Ca$_{3}$AgIn$_{3}$Sn$_{2}$ intermetallic [P$\bar{6}$2m, No. 189]
functional: r2SCAN meta-GGA
σ$_{abs}$/V for a small spherical nanoparticle in water at λ = 400–700 nm: 14 μm²/μm³
σ$_{abs}$/V for a small spherical nanoparticle in water at λ = 700–1350 nm: 4.0 μm²/μm³

HfNiCu intermetallic [I4mm, No. 107]
functional: r2SCAN meta-GGA
σ$_{abs}$/V for a small spherical nanoparticle in water at λ = 400–700 nm: 8.7 μm²/μm³
σ$_{abs}$/V for a small spherical nanoparticle in water at λ = 700–1350 nm: 6.5 μm²/μm³

scandium hafnium nickel germanide ScHf$_{2}$Ni$_{4}$Ge$_{4}$ [Immm, No. 71]
functional: r2SCAN meta-GGA
σ$_{abs}$/V for a small spherical nanoparticle in water at λ = 400–700 nm: 12 μm²/μm³
σ$_{abs}$/V for a small spherical nanoparticle in water at λ = 700–1350 nm: 4.1 μm²/μm³

Y6BiSb5 [C2/m]
functional: r2SCAN+rVV10
σ$_{abs}$/V for a small spherical nanoparticle in water at λ = 400–700 nm: 12 μm²/μm³
σ$_{abs}$/V for a small spherical nanoparticle in water at λ = 700–1350 nm: 4.4 μm²/μm³